DFT results

* SrCu2GeSe4 (Ama2), Ge on Cu's site: r2SCAN with HSE06 band edges (remark: further charges may be stable) transition level ε(+/0) measured from the VBM 1.65 eV, transition level ε(+/0) measured down from the CBM 0.05 eV